Q: What does r2SCAN+D3(BJ) give for Te4Bi3AsSe2 in Cm?
A: The average distance from the Bi site to its first coordination shell is 3.044 Å.